DFT results

An O atom (bonded to 1 Ga and 3 Zn; 3.52 Å from the defect) at interstitial H (charge +1; as a hydroxyl; nearest metals Zn at 2.5 Å, Ga at 2.5 Å, Zn at 2.5 Å, Ga at 2.7 Å and Zn at 3.0 Å) in amorphous InGaZnO₄ with a low mass density of 5.53 g cm⁻³ was studied in r2SCAN (remark: such values missed their lab check; a learned potential made the glass), where its ¹⁷O quadrupole coupling C_Q (eQV_zz/h) equals -1.98 MHz and its EFG asymmetry parameter η equals 0.36.